DFT results

| formula | symmetry | case | method | remark | result |
|---|---|---|---|---|---|
| Li2Lu2Pd2SiGe | R3m | 1/1 superlattice | PBEsol | doubtful | mean electronic relative permittivity 20.87; long-wavelength refractive index (mean over directions) 4.569 |
| Pt2B | P4/mmm | - | LDA | - | density of states within about 0.4 eV of the Fermi level 0.292 states/eV per atom |
| SrZnPF | P4/nmm | - | mBEEF | - | energy of formation -2.06 eV per atom |
| YZrCo2Al | Imm2 | - | PBEsol | - | volume 16.5 Å³ per atom |